Computed values

HSE06 hybrid DFT run on (11-20)-oriented YScAl2N4 surface [R3m], 7.8 Å thick film finished: calculated band gap E_g = 2.1 eV
HSE06 hybrid DFT run on (110)-oriented NiAuSn6 surface [C2/m], 9.9 Å thick film finished: calculated band gap E_g = 0.0 eV